| Formula | Symmetry | Functional | Strongest IR peak position [1/cm] | Intensity of the strongest infrared line [km/mol] | Total integrated IR intensity [km/mol] | ω$_{LO}$,max [1/cm] |
|---|---|---|---|---|---|---|
| CrHgO$_6$Pb$_2$ | P$\bar{1}$ | r²SCAN+rVV10 and r²SCAN | 854 | 1216 | 6620 | 943 |
| CsMnF$_4$·2H$_2$O | C2/c | r²SCAN+U and HSE06 | 3449 | 2838 | 8285 | 3512 |
| Ca4Zn3F14 | P-62m | r2SCAN meta-GGA | 181 | 1482 | 5394 | 544 |
| CrCuS$_3$Sr | P2$_1$/m | r²SCAN and HSE06 | 276 | 440 | 1938 | 346 |
| Fe2P-type barium chloride | - | r²SCAN+rVV10 and r²SCAN | 135 | 104 | 442 | 231 |
| scandium selenite | P6$_3$/m | r2SCAN meta-GGA | 673 | 3108 | 11890 | 945 |
| AgGaO$_4$Pd | Imma | r2SCAN meta-GGA | 469 | 997 | 3730 | 642 |
| SbSe$_2$ | C2/m | r²SCAN+rVV10 and r²SCAN | 37 | 572 | 1152 | 230 |
| Ge$_3$O$_9$Sb$_2$ | P6$_3$/m | r²SCAN+rVV10 and r²SCAN | 779 | 3808 | 10317 | 928 |
| CaMg$_{14}$O$_{16}$Zn | P4/mmm | r2SCAN meta-GGA | 342 | 5502 | 19617 | 730 |
| LiNSr | P4$_2$/mmc | r2SCAN meta-GGA | 259 | 472 | 2107 | 647 |
| CaMoO$_6$Sb | C2/c | r²SCAN+U and HSE06 | 417 | 1291 | 8191 | 761 |
| AgO$_6$SbSr$_3$ | R$\bar{3}$c | r2SCAN meta-GGA | 333 | 1420 | 6470 | 620 |
| LuO$_{12}$Y$_7$ | I2$_1$2$_1$2$_1$ | r2SCAN meta-GGA | 365 | 2113 | 16542 | 622 |
| FeH$_4$KO$_{14}$P$_4$ | P$\bar{1}$ | r²SCAN+U+rVV10 and HSE06 | 2672 | 8514 | 32544 | 3017 |
| In2Sn3S7 | P21/m | r2SCAN meta-GGA | 143 | 1810 | 7703 | 320 |